First-principles data

Within r²SCAN, Sr3PdO4 (space group Pbam) is found to have a formation energy of -2.29 eV atom⁻¹.
Cs$_{2}$CaSnF$_{6}$ (space group Fm$\bar{3}$m) was studied in HSE06+D3, where its formation energy equals -3.09 eV atom⁻¹.
Within r²SCAN, Be$_{5}$Ga$_{2}$N$_{2}$S$_{5}$ (space group R3m) is found to have a formation energy of -1.02 eV atom⁻¹.
Rb$_{3}$Ba$_{2}$Cu$_{2}$ (space group P$\bar{6}$m2) was studied in r²SCAN, where its formation energy equals 0.01 eV atom⁻¹.
CuGeSiAsTe (space group P2$_{1}$/c) was studied in r²SCAN, where its formation energy equals -0.04 eV atom⁻¹.
Within r2SCAN+U, gallium vanadate (space group C2/m) is found to have a formation energy of -2.24 eV atom⁻¹.
K$_{4}$Cu$_{3}$O$_{2}$(BO$_{3}$) (space group Pnma) was studied in r2SCAN+U, where its formation energy equals -1.53 eV atom⁻¹.
Mn2WSi (space group Fm-3m) was studied in r²SCAN, where its formation energy equals -0.13 eV atom⁻¹.
PtCu6Au (space group Fm-3m) was studied in r²SCAN, where its formation energy equals -0.11 eV atom⁻¹.
Li$_{2}$PtAl (space group F$\bar{4}$3m) was studied in r²SCAN, where its formation energy equals -0.73 eV atom⁻¹.
Within r2SCANh, aluminum vanadate (space group C2/m) is found to have a formation energy of -2.86 eV atom⁻¹.
Within r2SCAN+U, CuHfO$_{3}$ (space group P2$_{1}$/c) is found to have a formation energy of -2.54 eV atom⁻¹.
Sc$_{2}$Fe (space group P$\bar{1}$) was studied in r²SCAN, where its formation energy equals 0.03 eV atom⁻¹.
CoMoO3(SeO3)·H2O (space group #2) was studied in r2SCAN+U, where its formation energy equals -1.39 eV atom⁻¹.
Within r²SCAN, MgVN2 (space group P2/c) is found to have a formation energy of -1.18 eV atom⁻¹.
WSi$_{2}$As$_{4}$ (space group R3m) was studied in r²SCAN, where its formation energy equals -0.09 eV atom⁻¹.